ScLaC(010) slab (Pmmn, No. 59), 13.7 Å film by vdW-DF3-opt1 (remark: doubtful: it includes the strain energy of another functional's geometry) → E_surf 1.02 J/m2
La2NSeF (C2/m), (110) surface, 15.1 Å film by HISS (remark: doubtful: it includes the strain energy of another functional's geometry) → E_surf 0.87 J/m2
HfTi2SiO8 (Cmm2), (100) surface, 9.6 Å film by MACE-MPA-0 (machine-learned potential) → E_surf 0.60 J/m2
Ga4NP2As(010) slab (Cm, No. 8), 5.6 Å film by PET-OMAD-S (machine-learned potential) → E_surf 0.80 J/m2
GaRh3(111) slab (Pm-3m, No. 221), 13.1 Å film by DFT (PBEsol) → E_surf 1.79 J/m2
Ti3TaIn2 (P-3m1), (11-20) surface, 9.3 Å film by HISS (remark: doubtful: it includes the strain energy of another functional's geometry) → E_surf 1.95 J/m2
PtLa(100) slab (Cmcm, No. 63), 5.9 Å film by PET-OMat-S (machine-learned potential) → E_surf 0.97 J/m2
ZnMg2Te3(010) slab (Cc, No. 9), 6.7 Å film by rev-vdW-DF2 (remark: doubtful: it includes the strain energy of another functional's geometry) → E_surf 0.42 J/m2
Pd2ZrBaSb2(11-20) slab (P-3m1, No. 164), 4.6 Å film by WC (remark: doubtful: it includes the strain energy of another functional's geometry) → E_surf 1.03 J/m2
FeB-type zirconium monogermanide(001) slab, 8.1 Å film by r²SCAN+SOC (remark: doubtful: it includes the strain energy of another functional's geometry) → E_surf 1.38 J/m2
WCuAl (P3112), (11-20) surface, 8.8 Å film by HSE06 hybrid DFT (remark: doubtful: it includes the strain energy of another functional's geometry) → E_surf 2.16 J/m2
NiAl5 (P-3m1), (11-20) surface, 8.4 Å film by DFT (PBEsol) → E_surf 1.30 J/m2
Ti4GaGeN2 (P-6m2), (11-20) surface, 4.5 Å film by PET-OMAD-S (machine-learned potential) → E_surf 2.19 J/m2
Pb2Lu(100) slab (I4/mmm, No. 139), 5.8 Å film by LDA (VWN) (remark: doubtful: it includes the strain energy of another functional's geometry) → E_surf 0.84 J/m2
In2AlBSb4 (Cm), (010) surface, 4.3 Å film by DFT (PBEsol) → E_surf 0.36 J/m2
Cd3Zr(111) slab (Pm-3m, No. 221), 7.5 Å film by r2SCAN meta-GGA → E_surf 1.22 J/m2
Al2Ga3InN6(100) slab (C2, No. 5), 4.8 Å film by HISS+SOC (remark: doubtful: it includes the strain energy of another functional's geometry) → E_surf 2.26 J/m2
Ac2SrS2H4(100) slab (I4/mmm, No. 139), 8.3 Å film by vdW-DF-cx (remark: doubtful: it includes the strain energy of another functional's geometry) → E_surf 1.00 J/m2
Cu3Ag7(110) slab (P4/mmm, No. 123), 8.1 Å film by HSE06 hybrid DFT (remark: doubtful: it includes the strain energy of another functional's geometry) → E_surf 0.95 J/m2
silver tetraiodomercurate(101) slab (I-42m, No. 121), 5.7 Å film by DFT (PBEsol) → E_surf 0.11 J/m2
NiFe4Mn(010) slab (Amm2, No. 38), 5.7 Å film by MEAM (force field) → E_surf 2.24 J/m2
InCo2Ta(110) slab (Fm-3m, No. 225), 8.6 Å film by mBEEF (remark: doubtful: it includes the strain energy of another functional's geometry) → E_surf 2.11 J/m2
Rb2AgRhCl6 (Fm-3m), (110) surface, 10.5 Å film by r2SCAN meta-GGA → E_surf 0.30 J/m2
CdHg4Te5 (I-4m2), (100) surface, 9.2 Å film by r2SCAN meta-GGA → E_surf 0.17 J/m2